Compound; Space group; System; Method; Remark; Surface energy γ [J/m²]
rhombohedral CsNdSe2; R-3m; (0001) face; r2SCAN+rVV10; -; 0.50
orthorhombic Cs2SnWN4; Imm2; (010) face; r2SCAN+rVV10; -; 0.25
rhombohedral PbGe51; R3; (02-21) face; r2SCAN; may be polar; 1.15
cubic Sc6UN8; Fm-3m; (100) face; r2SCAN; -; 1.01
orthorhombic NiIrGe2; Pmn21; (001) face, NSP calculation; r2SCAN+rVV10; -; 2.02
rhombohedral Mg2Cu3Ga; R-3m; (10-11) face; r2SCAN; -; 1.41
MgTaN2; I41/amd; (001) surface; r2SCAN+rVV10; -; 1.61
TiMoC2; P63/mmc; (10-12) surface; r2SCAN; -; 2.79